DFT results

1. zirconium trialuminide (Al3Zr) (I4/mmm, no. 139), Zr lattice sites left vacant at random, D023 phase, concentration of 48% on the Zr sublattice, or 12.0 per 100 total lattice sites: GGA-PBEsol (remark: a cell changed shape, which a film might not allow) d_min(Zr–Zr) 3.74 Å, shortest Zr–Al distance 2.72 Å, d_min(Al–Al) 2.61 Å